CuRbSe$_{3}$Zr [P2$_{1}$/m, #11] by r²SCAN+rVV10 -> electron mass (along b) 0.30 m_e, electron mass (at 4° from the normal to the bc plane) 1.7 m_e, electron mass (at 4° from c) 5.5 m_e
Cs4TlSbCl12 [I41/amd] by r²SCAN+rVV10 -> electron mass (in the ab plane) 0.89 m_e, electron mass (along c) 0.81 m_e
LiCuMnCl4 [Imma] by r²SCAN+U -> electron mass (along a) 0.88 m_e, electron mass (along b) 0.95 m_e, electron mass (along c) 3.0 m_e
Cu$_{3}$Mn$_{2}$O$_{8}$ [P$\bar{1}$, #2] by r²SCAN+U -> electron mass (at 12° from [011]) 2.2 m_e, electron mass (at 12° from the normal to the bc plane) 5.5 m_e, electron mass (at 15° from [01−1]) 9.9 m_e